DFT results

compound  space group  system  functional  remark  result
NbTiCN  P3m1  on the lattice of NbMoCN  r2SCAN  -  resistivity times mean free path, ρλ (in the basal plane) 9.149 10⁻¹⁶ Ω m²; resistivity times mean free path, ρλ (along c) 17.32 10⁻¹⁶ Ω m²
red copper oxide (Cu2O)  Pn-3m, #224  -1.5% biaxial strain in the (001) plane  rigid-ion Morse (force field)  -  energy relative to the unstrained cell -0.440 meV/atom; mean in-plane stress, positive in tension 0.346 GPa
TaNbMo  P3m1  -  AM05  doubtful  mean Fermi velocity 4.894 10⁵ m/s
LiAsF6  R-3  -  PBE  -  volume 13.0 Å³ per atom